{"compound": "Cd1 Sc2 Zr2", "space_group": "I4/mmm, No. 139", "method": "HSE06", "remark": "doubtful: it includes the strain energy of another functional's geometry", "formation energy [eV/atom]": -0.11}